Simulation summary

1. LuSi2 [P6/mmm], neutral Lu vacancy, 36-atom cell, Si-rich: DFT-PBE E$_{form}$ 1.36 eV
2. LaGaSc2O6 [R3], neutral Sc vacancy (site 2 of 2), 40-atom cell, from the pure elements: DFT-PBE E$_{form}$ 12.53 eV
3. C15 Laves phase TaV$_{2}$, neutral H interstitial (H$_{\mathrm{i}}$), 24-atom cell, V-rich: WC (remark: doubtful: it includes the strain energy of another functional's geometry) E$_{form}$ -0.94 eV
4. HP3-SiS$_{2}$, neutral S-site vacancy (V$_{\mathrm{S}}$), 30-atom cell, Si-rich: PBE+D3(BJ) (remark: doubtful: it includes the strain energy of another functional's geometry) E$_{form}$ 1.51 eV
5. Sb$_{4}$S$_{3}$Te$_{3}$, neutral Sb-site vacancy (V$_{\mathrm{Sb}}$) (next to 1 S and 5 Te) in a sheet, 20-atom cell, from the pure elements: RPBE (remark: doubtful: it includes the strain energy of another functional's geometry) E$_{form}$ 0.71 eV
6. Bi$_{2}$InSbTe$_{6}$, neutral Bi-site vacancy (V$_{\mathrm{Bi}}$) (site 2 of 2) in a sheet, 20-atom cell, from the pure elements: SevenNet-0 (machine-learned potential) E$_{form}$ 1.45 eV
7. Pd$_{5}$CdAs [P4/mmm], neutral Cd interstitial (Cd$_{\mathrm{i}}$), 28-atom cell, from the pure elements: DFT-PBEsol (remark: doubtful: it includes the strain energy of another functional's geometry) E$_{form}$ 0.36 eV
8. Ge$_{7}$Si$_{5}$ [P3m1], neutral Ge-site vacancy (V$_{\mathrm{Ge}}$) (site 4 of 7), 48-atom cell, Ge-rich: PET-OMat-S (machine-learned potential) E$_{form}$ 2.61 eV
9. Sb4Se3Te3 [P-1], neutral Sb-on-Te antisite (3-fold site), 30-atom cell, from the pure elements: PBE+D3(BJ) E$_{form}$ 0.59 eV
10. MoP [P3m1], neutral Mo interstitial (Mo$_{\mathrm{i}}$), 36-atom cell, P-rich: DFT-PBEsol E$_{form}$ 9.12 eV
11. β-Mg$_{2}$P$_{2}$O$_{7}$, neutral O-site vacancy (V$_{\mathrm{O}}$) (site 2 of 3), 33-atom cell, from the pure elements: PW91 (remark: doubtful: it includes the strain energy of another functional's geometry) E$_{form}$ 3.39 eV
12. Rb$_{3}$Cr$_{2}$Cl$_{9}$ [P6$_{3}$/mmc], neutral Cl-site vacancy (V$_{\mathrm{Cl}}$) (5-fold site), 28-atom cell, from the pure elements: PET-OMat-S (machine-learned potential) E$_{form}$ 2.26 eV